Calculated properties

Cd<sub>4</sub>PbSeTe<sub>4</sub> [R3m, rhombohedral] was studied in DFT (PBEsol), where its theoretical smallest direct gap equals 0.585 eV.

Within DFT (PBEsol), LaO<sub>4</sub>Ta [P-4m2, tetragonal] (with the lattice vectors of LuTaO<sub>4</sub>) is found to have a mean distance to the nearest neighbour of 2.140 Å and a mean distance from the La site to its 4 nearest neighbours of 2.325 Å.

Within rSCAN, Ag<sub>3</sub>Ir<sub>3</sub>Mo<sub>2</sub>W<sub>4</sub> [Pm, monoclinic] ((001) plane strained biaxially by -3%) is found to have a density of states within about 0.4 eV of the Fermi level of 0.588 states/eV per atom, an energy relative to the unstrained cell of 45.24 meV/atom and a mean in-plane stress, positive in tension of -15.36 GPa.

Within LDA (VWN), MgCdS2 [P3m1] (-3% uniaxial strain along [11-20], other dimensions held) is found to have a theoretical band gap of 1.76 eV.

Within DFT (r2SCAN), AlBiO<sub>6</sub>Sc<sub>2</sub> [R3, rhombohedral] is found to have a volume of 11.6 Å³ per atom.

PtPd2NiSi4 [Pm] (+2.25% uniaxial strain along [010]) was studied in DFT (PBE), where its lattice constant a equals 5.489 Å, its lattice constant b equals 3.582 Å, its lattice constant c equals 5.915 Å, its density equals 8.267 g/cm³, its mean distance to the nearest neighbour equals 2.395 Å and its shortest distance from Si to its first shell of neighbours equals 2.367 Å.

NbTaGa6 [C2/m] was studied in DFT (PBEsol), where its mean distance from the Ta site to its 12 nearest neighbours equals 2.813 Å.

cubic CMo (with the lattice vectors of NbC) was studied in PW91 (remark: without LO-TO splitting), where its highest zone-center phonon equals 261 cm⁻¹.